DFT results

SrSnTi2O6 (R3) by PBEsol → Debye temperature Θ_D from the average sound velocity 397.4 K
Lu2Si2O7 (C2/m) by PBEsol → Debye temperature Θ_D from the average sound velocity 464.8 K
CuNb8Ni3 (C2/m, no. 12) by PBEsol → Debye temperature Θ_D from the average sound velocity 375.8 K
F4In2Sn (I4/mmm, no. 139) by LDA → Debye temperature Θ_D from the average sound velocity 223.3 K
AgSr2Tl (P21/m, no. 11) by r2SCAN → Debye temperature Θ_D from the average sound velocity 109.6 K
Sc2SbSe (R-3m) by LDA → Debye temperature Θ_D from the average sound velocity 352.0 K
Al4Cu2Fe (I4/mmm, no. 139) by MACE-MPA-0 (machine-learned potential) → Debye temperature Θ_D from the average sound velocity 500.9 K
Br3CsLi2 (P-4m2, no. 115) by LDA → Debye temperature Θ_D from the average sound velocity 173.2 K
AgAl2AsSe2 (I-4m2, no. 119) by PBEsol → Debye temperature Θ_D from the average sound velocity 258.2 K
Al5Co2Ti (P2/m, no. 10) by HSE06 → Debye temperature Θ_D from the average sound velocity 558.6 K
PbGeTeO6 (P312) by PBEsol → Debye temperature Θ_D from the average sound velocity 381.2 K
Pb2SnTiO6 (P4mm) by SevenNet-l3i5 (machine-learned potential) → Debye temperature Θ_D from the average sound velocity 333.9 K